Computed values

When a neutral Na-on-Sn antisite (site 1 of 2) in NaLiSn2Br6 [R3] (30-atom cell) is calculated with LC-ωPBE, the calculated HOMO-LUMO gap is 4.127 eV and the largest atomic spin magnetic moment is 0.274 Bohr magnetons. We ran HSE06 on FePd₈Ni₂ [C2/m, #12] and found that its calculated band gap E_g is 0.00 eV. When LaTlSSe [R3m, #160] is calculated with SevenNet-0 (machine-learned potential), the bulk modulus B_0 is 35 GPa. When the (100) facet of Na₂MgSnSe₄ [I4̄, #82] (10.3 Å thick layer) is calculated with r2SCAN, the calculated min. direct gap is 2.104 eV. When the (100) facet of InAl₂P₂As [I4̄m2, #119] (8.0 Å thick layer) is calculated with HSE06, the CBM depth below vacuum is 3.96 eV. When a neutral interstitial H atom (Hᵢ) in Sr₂MgIr₄Ge₃ [P4̄m2, #115] (30-site supercell) is calculated with PBEsol, the mean density of states in a window of roughly ±0.4 eV centred on E_F is 0.364 states/eV per atom. We ran PET-OMat-S (machine-learned potential) on Zn substituting for Fe in Fe2PtPdSi2 [P4mm] (1 in 8) and found that its substitution energy E_sub is 0.66 eV. When Ta₄Mo₃Ir [Pmmm, #47] is calculated with r2SCAN+SOC, the ΔE_f is -0.37 eV/atom.